DFT results

Crystal; Symmetry; Method; Electronic density of states at the Fermi level N(EF) [per eV per atom]
Fe3Ta2S8; Pbam; DFT (r2SCAN); 0.15
Cu2MnAlTe4; I-42m; r2SCAN+rVV10; 0.36
ScZr2Si2; P4/mbm; DFT (r2SCAN); 0.66
NaAuGeTe3; P2_1/m; r2SCAN+rVV10; 0.18
Mg2PtZn; I-4m2; DFT (r2SCAN); 0.24
Pd8GeAs2; C2/m; DFT (r2SCAN); 0.36
Zr6As2S; C2/m; DFT (r2SCAN); 0.71
Au2P2Se6; C2/m; r2SCAN+rVV10; 0.24
CoRh2Pt9; P4/mmm; DFT (r2SCAN); 1.30
FeNi3Al4; P4/mmm; DFT (r2SCAN); 0.41
SrRhAl3; P4/nmm; DFT (r2SCAN); 0.43
NiAuAl2; P4/mmm; DFT (r2SCAN); 0.23